First-principles data

## γ-Si3N4 in Fd-3m
RPBE+D3 results
remark: doubtful: it includes the strain energy of another functional's geometry
structural energy difference relative to the P63/m form: 97.66 meV atom⁻¹

## γ-Ge3N4
SevenNet-0 (machine-learned potential) results
structural energy difference relative to the P63/m form: 109.7 meV atom⁻¹